Simulation summary

With DFT-PBE, we obtain for Al3PAsSb (P3m1) (+1% uniaxial strain along [11-20]) a unit-cell edge length a of 4.114 Å, a length of lattice vector c of 10.09 Å, a crystal density of 3.442 g/cm^3, a nearest-neighbor distance averaged over all atoms of 2.473 Å, a shortest center-to-vertex distance in the Sb coordination polyhedron of 2.604 Å and a longest Sb–X distance (X = first-shell neighbor) of 2.679 Å.
With DFT-PBEsol, we obtain for CoW$_5$ (Cmmm) (at 7.5 GPa) a unit-cell edge length a of 3.145 Å, a lattice parameter b of 12.89 Å, a length of lattice vector c of 4.322 Å, a crystal density of 18.54 g/cm^3 and a nearest-neighbor distance averaged over all atoms of 2.628 Å.
With DFT (r2SCAN), we obtain for YScAlN3 (Cm) (+1% uniaxial strain along [010]) a unit-cell edge length a of 16.51 Å, a lattice parameter b of 3.218 Å, a length of lattice vector c of 5.506 Å, a crystal density of 4.875 g/cm^3, a nearest-neighbor distance averaged over all atoms of 2.191 Å and a shortest center-to-vertex distance in the Al coordination polyhedron of 2.084 Å.
With DFT-PBEsol, we obtain for SnMg$_2$SiN$_4$ (I$\bar{4}$) (+4.5% biaxial strain in the (001) plane) a unit-cell edge length a of 4.923 Å, a length of lattice vector c of 8.185 Å, a crystal density of 4.209 g/cm^3, a nearest-neighbor distance averaged over all atoms of 1.900 Å, a shortest center-to-vertex distance in the Si coordination polyhedron of 1.772 Å and a longest Si–X distance (X = first-shell neighbor) of 1.772 Å.
Calculations on Y$_2$GaInN$_4$ (I$\bar{4}$) (at 10 GPa) with DFT-PBEsol yield a unit-cell edge length a of 4.948 Å, a length of lattice vector c of 9.428 Å, a crystal density of 6.019 g/cm^3, a nearest-neighbor distance averaged over all atoms of 2.026 Å and an avg. NN distance at the Y site (4 neighbors) of 2.199 Å.
With PBE+U, we obtain for Cr$_3$AgCs$_2$F$_{12}$ (R$\bar{3}$m) a unit-cell edge length a of 7.514 Å and a length of lattice vector c of 19.05 Å.
Calculations on SnHfO$_4$ (Cmmm) with DFT (LDA) yield a unit-cell edge length a of 6.722 Å, a lattice parameter b of 6.773 Å, a length of lattice vector c of 3.176 Å, a crystal density of 8.298 g/cm^3 and a nearest-neighbor distance averaged over all atoms of 2.058 Å.
With PBE+D3(BJ), we obtain for LiO$_8$ (C2/m) a unit-cell edge length a of 7.988 Å, a lattice parameter b of 5.989 Å, a length of lattice vector c of 4.218 Å, a crystal density of 2.387 g/cm^3, a nearest-neighbor distance averaged over all atoms of 1.344 Å and a conventional unit cell angle β of 111.5 degrees.
Calculations on TmY2Co13C2 (#191) with DFT-PBE yield a unit-cell edge length a of 4.965 Å and a length of lattice vector c of 10.59 Å.
With PBE+U, we obtain for InCo$_6$Eu$_{12}$ (Im$\bar{3}$) a unit-cell edge length a of 10.52 Å.
Calculations on tsumoite (BiTe) (-0.5% biaxial strain in the (0001) plane) with PBE+D3(BJ) yield a unit-cell edge length a of 4.396 Å, a length of lattice vector c of 23.91 Å, a crystal density of 8.380 g/cm^3, a nearest-neighbor distance averaged over all atoms of 3.093 Å, a shortest center-to-vertex distance in the Te coordination polyhedron of 3.065 Å and a longest Te–X distance (X = first-shell neighbor) of 3.241 Å. In experiments on unstrained BiTe (P-3m1), a = 6.47 Å (298 K). In experiments on unstrained BiTe (tsumoite, P-3m1), the density is 8.23 g/cm³.
With PBE+U, we obtain for TmEu2ReC7 (#63) a unit-cell edge length a of 3.788 Å, a lattice parameter b of 17.89 Å and a length of lattice vector c of 8.108 Å.